chalcopyrite MgSiAs₂ / derived from a search for surface states (r2SCAN) (remark: may differ on a face or cut of like energy) / share of the crystal's semilocal gap that the face keeps 72 %
CdAlAsSe (space group Pca2₁) / derived from a search for surface states (r2SCAN) / share of the crystal's semilocal gap that the face keeps 100 %
chalcopyrite ZnSiAs₂ / derived from a search for surface states (r2SCAN+rVV10) (remark: may differ on a face or cut of like energy) / share of the crystal's semilocal gap that the face keeps 48 %
CdZnTe2 (space group P-4m2) / derived from a search for surface states (r2SCAN+rVV10) (remark: may differ on a face or cut of like energy) / share of the crystal's semilocal gap that the face keeps 99 %
Ba₂Si₅N₈ (space group Pmn2₁) / derived from a search for surface states (r2SCAN) / share of the crystal's semilocal gap that the face keeps 79 %
alpha-Bi₂Ti₄O₁₁ / derived from a search for surface states (r2SCAN) / share of the crystal's semilocal gap that the face keeps 96 %
Ba₈Ti₃Nb₄O₂₄ (space group P3m1) / derived from a search for surface states (r2SCAN) (remark: a learned potential puts a cut that couldn't be used 0.31 J/m² lower) / share of the crystal's semilocal gap that the face keeps 93 %
LuGa(BO₃)₂ (space group R3̄) / derived from a search for surface states (r2SCAN) / share of the crystal's semilocal gap that the face keeps 85 %
MgZrN₂ (space group R3̄m) / derived from a search for surface states (r2SCAN) / share of the crystal's semilocal gap that the face keeps 91 %
Sc₃InS₆ (space group R3) / derived from a search for surface states (r2SCAN+rVV10) (remark: a learned potential puts a cut that couldn't be used 0.38 J/m² lower) / share of the crystal's semilocal gap that the face keeps 82 %
CaY₂O₄ (space group Fd3̄m) / derived from a search for surface states (r2SCAN) / share of the crystal's semilocal gap that the face keeps 79 %
AcGaO₃ (space group Pm3̄m) / derived from a search for surface states (r2SCAN) (remark: may differ on a face or cut of like energy) / share of the crystal's semilocal gap that the face keeps 72 %
AlAs / derived from a search for surface states (r2SCAN+rVV10) / share of the crystal's semilocal gap that the face keeps 73 %
Sn₂Ge₂O₇ (space group C2) / derived from a search for surface states (r2SCAN) / share of the crystal's semilocal gap that the face keeps 92 %
Cd3BeS4 (space group I-42m) / derived from a search for surface states (r2SCAN) (remark: may differ on a face or cut of like energy) / share of the crystal's semilocal gap that the face keeps 100 %
Bi₃NbO₇ (space group C222₁) / derived from a search for surface states (r2SCAN) (remark: may differ on a face or cut of like energy) / share of the crystal's semilocal gap that the face keeps 98 %
Bi₃AlO₆ (space group Cmc2₁) / derived from a search for surface states (r2SCAN) (remark: the crystal distorts in a learned potential) / share of the crystal's semilocal gap that the face keeps 91 %
stannite-type CuZn₂GaSe₄ / derived from a search for surface states (r2SCAN+rVV10) (remark: may differ on a face or cut of like energy) / share of the crystal's semilocal gap that the face keeps 100 %
Tl₂Cu₂Hf₃Se₈ (space group C2/m) / derived from a search for surface states (r2SCAN) (remark: a narrow gap among heavy atoms, without spin-orbit coupling) / share of the crystal's semilocal gap that the face keeps 100 %
LuInO₃ (space group Ibca) / derived from a search for surface states (r2SCAN) / share of the crystal's semilocal gap that the face keeps 87 %